DFT results

r2SCAN+rVV10 run on tetragonal Cd3HgSe4 (P-4m2, no. 115) finished: ΔE_f = -0.60 eV/atom
r2SCAN run on orthorhombic IrCoSb6 (Pmmn, no. 59) finished: volume = 24.4 Å³/atom
r2SCAN+rVV10 run on Bi2Ti2O7 (P41212) finished: crystallographic density D_x = 7.42 g/cm3, energy relative to the most stable decomposition products = 35 meV per atom, crystal binding energy relative to isolated atoms = 5.63 eV/atom
r2SCAN+rVV10 run on orthorhombic Bi4O4I3Cl (Amm2, no. 38) finished: κ_lat along the a axis at 300 K from the phonon Boltzmann equation in r2SCAN = 2.88 W m⁻¹ K⁻¹, lattice thermal cond. κ_latt ∥ b (T = 300 K, r2SCAN, Boltzmann eq.) = 2.47 W m⁻¹ K⁻¹, phonon thermal conductivity along the c axis at 300 K from r2SCAN Boltzmann transport calculations = 0.37 W m⁻¹ K⁻¹, thermal-conductivity-weighted median phonon mean free path at 300 K from r2SCAN BTE calculations = 16.4 nm, average LTC at 300 K excluding isotope scattering, from r2SCAN Boltzmann transport calculations = 1.91 W m⁻¹ K⁻¹, 4ph scattering rate Γ_4ph normalised by the total rate for heat-carrying modes at 300 K (BTE with r2SCAN force constants) = 12.0 %
r2SCAN run on tetragonal InZnHgAgS4 (I-4, no. 82) finished: ΔE_f = -0.57 eV/atom
r2SCAN+rVV10 run on NbNOF6 (I213), (110) surface finished: γ_surf = 0.18 J/m^2
HSE06 run on rhombohedral Ca2InO4H3 (R3m, no. 160) finished: computed direct band gap = 2.10 eV
r2SCAN run on cubic Rh7Sc4As6 (Im-3m, no. 229) finished: total magnetic moment per atom = 0.00 μ_B/atom
Boltzmann equation in r2SCAN run on tetragonal HfPt2O6 (P4_2/mnm, no. 136), temperature: 300 finished: r2SCAN BTE lattice thermal conductivity at 300 K, averaged over x, y and z = 19.22 W m⁻¹ K⁻¹, worst-direction phonon thermal conductivity k_ph at 300 K (Boltzmann transport, r2SCAN) = 18.53 W m⁻¹ K⁻¹, r2SCAN Boltzmann-transport lattice thermal conductivity anisotropy (highest/lowest direction) at 300 K = 1.11, mean relative phonon linewidth at 300 K (BTE, r2SCAN) = 0.76 %, coherence fraction κ_C/(κ_P + κ_C) at 300 K from r2SCAN BTE calculations = 1.74 %
r2SCAN run on orthorhombic MnHf3 (Cmcm, no. 63) finished: crystallographic density D_x = 12.08 g/cm3, energy relative to the most stable decomposition products = 78 meV per atom, crystal binding energy relative to isolated atoms = 5.57 eV/atom, N(E_F) = 0.72 per eV per atom
r2SCAN with the gap of HSE06, with independent particles run on trigonal AgLuP2S6 (P-31c, no. 163) finished: largest principal value of the long-wavelength refractive index n_∞ = 2.53, Wemple–DiDomenico oscillator energy = 6.3 eV
r2SCAN+rVV10 run on monoclinic SbTe2 (P2_1/c, no. 14), temperature: 300 finished: phonon thermal conductivity along the c axis at 300 K from r2SCAN Boltzmann transport calculations = 0.44 W m⁻¹ K⁻¹
r2SCAN run on tetragonal Co2YSi2 (I4/mmm, no. 139) finished: ΔE_f = -0.76 eV/atom
r2SCAN run on L12 AlFe3 (Pm-3m, no. 221) finished: volume = 12.1 Å³/atom
r2SCAN run on calcite-type ScBO3 (R-3c, no. 167) finished: crystallographic density D_x = 3.44 g/cm3, crystal binding energy relative to isolated atoms = 7.02 eV/atom [measured: density 3.45 g/cm³ (calcite type)]
r2SCAN, from the optical spectrum run on orthorhombic Al2ZnPtPd2 (Pmc2_1, no. 26) finished: intraband plasma frequency = 7.17 eV